{"compound": "V2WTiO8", "space_group": "Pm", "system": "on the lattice of Nb2WTiO8", "method": "PBE", "net moment [μB per atom]": 0.29}